{"formula": "hydroxylated α-Al2O3(0001) with 15.3 bridging OH/nm²", "case": "reaction O-H* + SiH2Cl2 → O-SiH2Cl* + HCl (first ligand exchange), surface supercell of 1.37 nm²", "xc": "transition-state theory on r2SCAN+rVV10", "remark": "this method missed its lab check on barriers; the products lie above the transition state", "log10 of the surface reaction rate constant in s⁻¹, starting from the adsorbed state, at 300 °C": 10.4, "log10 of the surface reaction rate constant in s⁻¹, starting from the adsorbed state, at 400 °C": 10.7}